DFT results

With r2SCAN meta-GGA, we obtain for C on Ge's site next to interstitial F in diamond-cubic Ge (space group Fd-3m) a binding energy (positive if they attract) (C_Ge(0) + F_i(+1) → C_Ge–F_i(+1)) of 0.41 eV and a binding energy (positive if they attract) (C_Ge(0) + F_i(-1) → C_Ge–F_i(-1)) of 0.15 eV.

With r2SCAN with HSE06 band edges, we obtain for antisite oxygen on the nitrogen sublattice (ON) in rhombohedral SrC$_{2}$O$_{2}$N$_{2}$ (space group R3c) (site multiplicity 18, Wyckoff letter b, coordinates 0.04, 0.13, 0.38) a zero phonon line (hole capture at charge -1) of 3.80 eV, a relaxation energy (hole capture at charge -1) of 2.50 eV, a mean phonon energy (hole capture at charge -1) of 59 meV, a lower bound on the Huang Rhys factor (hole capture at charge -1) of 42.4, a classical barrier to nonradiative capture (hole capture at charge -1) of 0.17 eV and an emission peak if radiative (hole capture at charge -1) of 1.31 eV.

With r2SCAN+U, we obtain for a (010) slab of thortveitite-type Mn$_{2}$P$_{2}$O$_{7}$ (top layer Mn, then 2 O) a surface energy of 0.83 J/m².

With HSE06 hybrid DFT, we obtain for the (11-1) surface of InNbO4 (space group P2/c) (ending in O over O and O, from the bulk band edges) an electron affinity of 3.59 eV.

Calculations on Sr vacancy in Sr2InTaO6 (space group C2/m) with r2SCAN with HSE06 band edges (remark: further charges may be stable) yield an emission width at 300 K (electron capture at charge -1) of 0.70 eV.

With r2SCAN+rVV10 with HSE06 band edges, we obtain for Sr on Ag's site in AgBi2Se3Cl (space group P21/m) (in the growth that favours it most) a formation energy with Fermi level in mid gap of 1.57 eV.

With r2SCAN with HSE06 band edges, we obtain for antisite oxygen on the selenium sublattice (OSe) in monoclinic Sr$_{2}$Bi$_{2}$O$_{2}$Se$_{3}$ (space group C2/m) (Wyckoff 4i, at 0.37 0 0.29 in direct coordinates) (remark: further charges may be stable) an emission width at 300 K (hole capture at charge -2) of 0.40 eV.

Calculations on a (110) slab of Ni$_{2}$SiO$_{4}$ olivine (top layer half a layer of Ni, then 2 O, SiO, O, Ni, half a layer of Ni and Ni, from the bulk band edges) with HSE06 hybrid DFT yield an electron affinity of 0.05 eV.

Calculations on titanium substituting for niobium (TiNb) in double perovskite Ba$_{2}$TmNbO$_{6}$ with r2SCAN with HSE06 band edges yield a zero phonon line (electron capture at charge 0) of 3.57 eV, a relaxation energy (electron capture at charge 0) of 1.19 eV, a mean phonon energy (electron capture at charge 0) of 54 meV, a lower bound on the Huang Rhys factor (electron capture at charge 0) of 22.1, a classical barrier to nonradiative capture (electron capture at charge 0) of 1.20 eV and an emission peak if radiative (electron capture at charge 0) of 2.38 eV.

With r2SCAN+rVV10 with HSE06 band edges, we obtain for a hydrogen interstitial defect ($\mathrm{H_{i}}$) in tetragonal RbNaS (space group P4/nmm) a unpaired electrons (charge +1) of 0.00, a unpaired electrons (charge 0) of 1 and a unpaired electrons (charge -1) of 0.00.

Calculations on F on S's site in Sr4Se3S (space group R-3m) (in the growth that favours it most) with r2SCAN+rVV10 with HSE06 band edges (remark: further charges may be stable) yield a formation energy with Fermi level in mid gap of -0.14 eV.

With r2SCAN meta-GGA, we obtain for a self-trapped electron in Rb2Bi2(SeO3)3F2 (space group Cm) a trapping energy of 1.20 eV, a level below conduction band of 3.51 eV and a distortion energy of 2.31 eV.

Calculations on antisite aluminum on the silicon sublattice (AlSi) in monoclinic CaAl$_{2}$SiO$_{6}$ (space group Cc) (in the growth regime where the defect forms most readily) with r2SCAN with HSE06 band edges (remark: further charges may be stable) yield a formation energy with Fermi level in mid gap of -1.32 eV.

Calculations on the fluorine–titanium complex (FO–TiHf) in o-HfO$_{2}$ (space group Pca2$_{1}$) with PBE0 yield a binding energy (positive if they attract) (F_O(+1) + Ti_Hf(+1) → F_O–Ti_Hf(+2)) of 0.18 eV, a binding energy (positive if they attract) (F_O(+1) + Ti_Hf(0) → F_O–Ti_Hf(+1)) of 0.18 eV, a binding energy (positive if they attract) (F_O(+1) + Ti_Hf(-1) → F_O–Ti_Hf(0)) of 0.54 eV and a binding energy (positive if they attract) (F_O(+1) + Ti_Hf(-2) → F_O–Ti_Hf(-1)) of 0.86 eV.

Calculations on a selenium-site vacancy (VSe) in monoclinic YCuSe$_{2}$ (space group C2/m) (Wyckoff 4i, at 0.38 0 0.71 in direct coordinates) with r2SCAN with HSE06 band edges (remark: further charges may be stable) yield a transition level above valence band (+2/0) of 0.79 eV and a transition level below conduction band (+2/0) of 1.18 eV.

Calculations on a (010) slab of double perovskite Ca$_{2}$InOsO$_{6}$ (top layer O, then O, from the bulk band edges) with r2SCAN meta-GGA yield an electron affinity of 4.11 eV.

With HSE06 hybrid DFT, we obtain for Bi vacancy in BiPS4 (space group Ibca) (site 8e at 0 0.25 0.36) a transition level above valence band (+3/+1) of 0.55 eV, a transition level below conduction band (+3/+1) of 1.74 eV, a transition level above valence band (+1/-3) of 1.20 eV and a transition level below conduction band (+1/-3) of 1.08 eV.

Calculations on a (100) slab of monoclinic RuPSe (space group P2$_{1}$/c) (top layer Se, then Ru) with r2SCAN meta-GGA yield a work function of 4.83 eV.

Calculations on silicon substituting for gallium (SiGa) in monoclinic SrGa$_{2}$O$_{4}$ (space group P2$_{1}$/c) (lattice site 4e (0.22, 0.56, 0.37), growth environment where the defect forms most readily) with r2SCAN with HSE06 band edges (remark: further charges may be stable) yield a formation energy with Fermi level in mid gap of -0.75 eV.

With HSE06 hybrid DFT, we obtain for the tellurium self-interstitial ($\mathrm{Te_{i}}$) in rhombohedral MgCd$_{4}$Te$_{5}$ (space group R3m) a transition level above valence band (+2/+1) of 0.08 eV, a transition level below conduction band (+2/+1) of 1.70 eV, a transition level above valence band (+1/0) of 0.08 eV and a transition level below conduction band (+1/0) of 1.70 eV.

With r2SCAN meta-GGA, we obtain for the (0001) surface of NaLi3BaB6O12 (space group R-3) (ending in Ba over 3 O) a filled surface states above valence top of 0.11 eV and a tensile surface stress averaged over directions of 0.2 N/m.

Calculations on fluorine substituting for sulfur (FS) in orthorhombic CoSbS (space group Pbca) (in the growth regime where the defect forms most readily) with r2SCAN with HSE06 band edges yield a formation energy with Fermi level at valence band top (charge +1) of 1.59 eV and a formation energy with Fermi level at valence band top (charge -1) of 3.19 eV.

With r2SCAN meta-GGA, we obtain for a (101) slab of tetragonal SrMnCuGe$_{2}$ (space group I$\bar{4}$m2) (top layer Mn, then Ge and, on the other side, top layer Sr, then Cu) a mean surface energy of 1.11 J/m² and a mean tensile surface stress averaged over directions of 0.6 N/m.

Calculations on nitrogen substituting for selenium (NSe) in tetragonal Mg$_{2}$Zn$_{3}$SeS$_{4}$ (space group I$\bar{4}$m2) with r2SCAN with HSE06 band edges (remark: further charges may be stable) yield a zero phonon line (electron capture at charge 0) of 2.48 eV, a relaxation energy (electron capture at charge 0) of 0.65 eV, a mean phonon energy (electron capture at charge 0) of 41 meV, a lower bound on the Huang Rhys factor (electron capture at charge 0) of 15.8, a classical barrier to nonradiative capture (electron capture at charge 0) of 1.28 eV and an emission peak if radiative (electron capture at charge 0) of 1.83 eV.

With r2SCAN with HSE06 band edges, we obtain for a strontium vacancy in cubic Sr2CoTaO6 (space group Fm-3m) (remark: further charges may be stable) a unpaired electrons (charge +2) of 0.00, a unpaired electrons (charge -1) of 1 and a unpaired electrons (charge -2) of 0.00.

With r2SCAN meta-GGA, we obtain for a (111) slab of cubic EuPdH$_{3}$ (space group Pm$\bar{3}$m) (top layer half a layer of Pd, then EuH$_{3}$) a tensile surface stress averaged over directions of 0.7 N/m.

Calculations on a phosphorus-site vacancy (VP) in CuAu-ordered Ga$_{2}$AsP with r2SCAN with HSE06 band edges (remark: further charges may be stable) yield an emission width at 300 K (electron capture at charge +1) of 0.36 eV.

With HSE06 hybrid DFT, we obtain for Al on Zn's site next to Sn on In's site in InGaZnO4 (space group P2/m) (an ordered alloy) a binding energy (positive if they attract) (Fermi level at the valence band's top) of -0.32 eV, a binding energy (positive if they attract) (Fermi level at mid-gap) of -0.32 eV, a binding energy (positive if they attract) (Fermi level at the conduction band's bottom) of -0.32 eV and a binding energy (positive if they attract) (between neutral defects) of -0.32 eV.

With HSE06 hybrid DFT, we obtain for As on B's site next to C on As's site in cubic BAs (space group F-43m) (remark: As_B–C_As(+1) can rearrange into a lower defect; As_B–C_As can rearrange into a lower defect) a binding energy (positive if they attract) (Fermi level at the valence band's top) of 1.91 eV and a binding energy (positive if they attract) (Fermi level at mid-gap) of 1.83 eV.

With r2SCAN+rVV10, we obtain for the random-alloy phase of MgSe$_{0.622}$S$_{0.378}$ (space group F$\bar{4}$3m) a mixing energy of 5.2 meV/atom, an interaction parameter of 0.044 eV per shared site, a density of 2.88 g/cm³ and a volume above Vegard's law of -0.1 %.

With r2SCAN with HSE06 band edges, we obtain for interstitial Sr in Sr3GeO5 (space group P4/ncc) (remark: further charges may be stable) a transition level above valence band (+2/0) of 3.18 eV and a transition level below conduction band (+2/0) of 1.45 eV.

Calculations on C on As's site in chalcopyrite BeSiAs2 (space group I-42d) (in the growth that favours it most) with r2SCAN with HSE06 band edges yield a formation energy with Fermi level in mid gap of 1.60 eV.